Calculated properties

- cubic TiNbRu2 (Fm-3m, no. 225), (110)-oriented surface, d_slab = 6.6 Å: DFT (PBEsol) surface energy per unit area 2.45 J m-2
- trigonal Ag5Pb2O6 (P-31m, no. 162), neutral Pb-on-Ag antisite defect (Pb_Ag) (6-fold site), 26-atom host supercell: DFT (PBE) DOS near E_F (about ±0.4 eV) 0.184 states/eV per atom
- tetragonal LaPd2Sb2 (P4/nmm, no. 129): r2SCAN meta-GGA DOS near E_F (about ±0.2 eV) 0.326 states/eV per atom
- rhombohedral BaHfCCl (R3m, no. 160), (11-20)-oriented surface, d_slab = 3.6 Å: DFT (PBE) work function φ 2.12 eV
- orthorhombic PtNiGeSi (Pmn2_1, no. 31), (100)-oriented surface, d_slab = 3.5 Å: DFT-LDA (remark: doubtful: it includes the strain energy of another functional's geometry) surface energy per unit area 1.66 J m-2
- α-Si3N4, S on the N site (S_N) (site 4 of 4), 1-in-16 replacement: PBE+D3 (remark: doubtful: the moment doesn't fit the electron count, so bands are partly filled on this k-mesh) net spin magnetic moment per cell 0.889 μB, largest on-site spin moment 0.195 μB
- Hf2CN (P4/mmm), (110) surface, 9.1 Å film: rev-vdW-DF2 work function φ 3.27 eV
- trigonal Co2TaNb5S12 (P321, no. 150): PET-OMat-S (machine-learned potential) cell volume per atom 17.1 Å³/atom
- SnSi5N8 (Pm), neutral Si vacancy (site 4 of 5), 28-atom cell: r2SCAN meta-GGA (remark: doubtful: the cell, or its vacuum, may be too small for this result) net spin magnetic moment per cell 2 μB, largest on-site spin moment 0.497 μB
- rhombohedral CdSnSb2 (R3m, no. 160), Se on the Sb site (Se_Sb) (next to 1 Cd and 3 Sn), 1-in-14 replacement: DFT (PBE) DOS near E_F (about ±0.4 eV) 0.311 states/eV per atom
- monoclinic SiC (C2/m, no. 12), (100)-oriented surface, d_slab = 19.9 Å: r2SCAN meta-GGA average distance from each atom to its closest neighbor 1.739 Å, slab thickness d between the centres of the outermost atoms 18.35 Å, minimum atomic pair distance r_min 1.546 Å
- tetragonal PdAu2Cu5 (P4/mmm, no. 123), Ag on the Au site (Ag_Au) (next to 8 Cu and 4 Pd), 1-in-8 replacement: DFT (PBE) DOS near E_F (about ±0.4 eV) 0.292 states/eV per atom
- 1T'-TaTe2 (C2/m): DFT (PBEsol) minimum atomic pair distance r_min 2.658 Å
- rhombohedral PdPtF6 (R-3, no. 148), (11-20)-oriented surface, d_slab = 5.3 Å: DFT (PBEsol) work function φ 7.79 eV
- tetragonal AuNiSn (I4/mmm, no. 139), (001)-oriented surface, d_slab = 6.3 Å: PET-OMat-S (machine-learned potential) surface energy per unit area 0.53 J m-2
- Mg3Sn, (0001) thin film, approximately 10 Å thick, with Zn on the outermost Mg sites: DFT-LDA average distance from each atom to its closest neighbor 2.820 Å, thickness excluding van der Waals radii 7.727 Å, minimum distance d_min from a substitution site to any atom in the rest of the slab 2.863 Å